Q: What does DD-PBE0 give for the O-site N dopant in low-density a-InGaZnO4 (5.53 g/cc) (at an O site originally bonded to Zn at 2.07 Å, In at 2.09 Å, In at 2.15 Å, Zn at 2.17 Å) (remark: a learned potential made the glass; not checked against measurements, and a related check on crystals missed; one site in one model)?
A: The (1+/1-) CTL below the CBM is 1.36 eV and the (1+/1-) CTL above the VBM is 2.18 eV.